Computed values

compound & symmetry & method & result \\
\hline
Rb2NaInAs2 & Ibam & r²SCAN+rVV10 & VBM-referenced center of mass of the occupied As 4s partial DOS -9.51 eV; As 4p electron count per atom (filled states) 4.3; VBM-referenced center of mass of the occupied As 4p partial DOS -1.27 eV \\
TaCrBa2S6 & R-3m & DFT-r2SCAN & VBM-referenced center of mass of the occupied S 3p partial DOS -2.62 eV \\